| crystal | symmetry | system | functional | remark | result |
|---|---|---|---|---|---|
| ZrW2 | Fd-3m | neutral Zr vacancy, 24-atom cell | r2SCAN | - | density of states N(E) averaged over approximately E<sub>F</sub> ± 0.4 eV 0.721 states/eV per atom |
| Pd<sub>7</sub>CdSi<sub>4</sub> | #8 | long dopant–dopant distance | r2SCAN | doubtful: the cells may differ in a second way, such as a distortion that only some of them made, so their differences needn't come from the stated change | density of states N(E) averaged over approximately E<sub>F</sub> ± 0.4 eV 0.295 states/eV per atom; E(pair) − E(isolated defects) -1.009 eV |
| CSi<sub>3</sub> | #156 | Si-site B (next to 1 C), 1 of 27 replaced | rev-vdW-DF2 | - | density of states N(E) averaged over approximately E<sub>F</sub> ± 0.4 eV 0.150 states/eV per atom |
| Cr3Si | Pm-3n | Zn substituting for Si, 25% Zn | PBEsol | - | density of states N(E) averaged over approximately E<sub>F</sub> ± 0.4 eV 0.669 states/eV per atom |
| PtPd3Si3Ge | Cc | - | PBE | - | density of states N(E) averaged over approximately E<sub>F</sub> ± 0.4 eV 0.273 states/eV per atom |
| ordered ZrS<sub>1.5</sub>Se<sub>0.5</sub> | #156 | - | PBE+D3(BJ) | - | density of states N(E) averaged over approximately E<sub>F</sub> ± 0.4 eV 0.259 states/eV per atom |
| silver gallium oxide (AgGaO<sub>2</sub>) | #156 | neutral Ga on the Ag site, supercell size: 36 atoms | r2SCAN | - | density of states N(E) averaged over approximately E<sub>F</sub> ± 0.4 eV 0.076 states/eV per atom |
| TaSi<sub>3</sub>C<sub>4</sub> | #156 | - | PBE | - | density of states N(E) averaged over approximately E<sub>F</sub> ± 0.4 eV 0.158 states/eV per atom |
| ZrHf<sub>2</sub>CN<sub>2</sub> | #107 | Hf-site Ti (next to 1 C and 5 N), doped with 10% titanium | PBEsol | - | density of states N(E) averaged over approximately E<sub>F</sub> ± 0.4 eV 0.253 states/eV per atom |
| GaReBe<sub>4</sub> | #216 | Ga-site Ge, 1 of 8 replaced | PBE | - | density of states N(E) averaged over approximately E<sub>F</sub> ± 0.4 eV 0.440 states/eV per atom |
| NiFeBa<sub>4</sub>O<sub>8</sub> | #7 | neutral missing O atom (site 4 of 8), supercell size: 28 atoms | r2SCAN+rVV10 | - | density of states N(E) averaged over approximately E<sub>F</sub> ± 0.4 eV 0.184 states/eV per atom; electron spin polarization in an energy window around E<sub>F</sub> -12.31 %; net spin magnetisation per cell 13.64 Bohr magnetons; largest local magnetic moment (spin contribution) 2.776 Bohr magnetons |
| modified-fluorite ruthenium(IV) oxide | - | neutral missing O atom, supercell size: 24 atoms | PBEsol | - | density of states N(E) averaged over approximately E<sub>F</sub> ± 0.4 eV 0.591 states/eV per atom |
| ruthenium aluminide (RuAl) | #166 | - | revPBE | - | density of states N(E) averaged over approximately E<sub>F</sub> ± 0.4 eV 0.756 states/eV per atom |
| Zr4CoAu | I422 | - | optB88-vdW | - | density of states N(E) averaged over approximately E<sub>F</sub> ± 0.4 eV 1.300 states/eV per atom |
| PtTe | #166 | neutral Te on the Pt site, supercell size: 28 atoms | rev-vdW-DF2 | - | density of states N(E) averaged over approximately E<sub>F</sub> ± 0.4 eV 0.489 states/eV per atom |
| In2GaSb3 | P3m1 | neutral In vacancy (site 2 of 2), 24-atom cell | PBE+D3(BJ) | - | density of states N(E) averaged over approximately E<sub>F</sub> ± 0.4 eV 0.347 states/eV per atom |
| PbTaS<sub>2</sub> | #194 | Pb-site In, 1 of 8 replaced | LDA | doubtful | density of states N(E) averaged over approximately E<sub>F</sub> ± 0.4 eV 0.299 states/eV per atom |
| Ge<sub>3</sub>C | #160 | neutral Ge on the C site, supercell size: 28 atoms | GFN1-xTB (tight binding) | - | density of states N(E) averaged over approximately E<sub>F</sub> ± 0.4 eV 0.229 states/eV per atom |
| D023 ZrAl3 | I4/mmm | - | rev-vdW-DF2 | - | density of states N(E) averaged over approximately E<sub>F</sub> ± 0.4 eV 0.272 states/eV per atom |
| PtNi3Al4 | P4/mmm | Ag substituting for Ni (site 2 of 2), 16.7% Ag | LDA | - | density of states N(E) averaged over approximately E<sub>F</sub> ± 0.4 eV 0.371 states/eV per atom |
| PdCo<sub>5</sub> | #8 | - | WC | - | density of states N(E) averaged over approximately E<sub>F</sub> ± 0.4 eV 0.921 states/eV per atom; electron spin polarization in an energy window around E<sub>F</sub> -64.01 %; largest local magnetic moment (spin contribution) 1.730 Bohr magnetons |
| NiCo<sub>2</sub>RuSi<sub>8</sub> | #47 | - | r2SCAN | - | density of states N(E) averaged over approximately E<sub>F</sub> ± 0.4 eV 0.305 states/eV per atom |
| Hf<sub>5</sub>CN<sub>4</sub> | #87 | - | PBEsol | - | density of states N(E) averaged over approximately E<sub>F</sub> ± 0.4 eV 0.277 states/eV per atom |
| CuAl<sub>2</sub> | #164 | - | LDA | - | density of states N(E) averaged over approximately E<sub>F</sub> ± 0.4 eV 0.264 states/eV per atom |